{"compound": "polar orthorhombic (Pca21) HfO2 with Y on 6.25% of the cation sites and H on 3.12% of the anion sites", "system": "stress-free, one quasi-random Hf30Y2O62H2 cell, uniform polarization reversal through the tetragonal structure", "method": "HSE06 on r2SCAN+rVV10 geometries", "remark": "not checked against measurements", "switching barrier Eb [meV per formula unit]": 73.2}